Computed values

Compound  Symmetry  Functional  Magnetic moment [μB/atom]
Li2MnGa  F-43m, no. 216  r2SCAN meta-GGA  1.00
Ba3Sr6La6Al6Re4O35  Immm  r2SCAN meta-GGA  0.00
Hf3W3Tc3Zn  P4mm, no. 99  r2SCAN meta-GGA  0.00
ZrGeTe3  Fdd2, no. 43  r²SCAN+rVV10  0.00